DFT results

crystal; symmetry; functional; remark; result
Na4SnS4; No. 114; r2SCAN; -; "shear modulus 12 GPa; E 31 GPa"
Na2BaTa2O7; No. 139; r2SCAN; -; bulk modulus B_0 127 GPa
RbK2(CO3)F; No. 5; HSE06; -; calculated minimum direct band gap 5.70 eV
NaLa(CO3)2(102) surface; No. 26; r2SCAN+rVV10; may be polar; surface energy 0.78 J/m²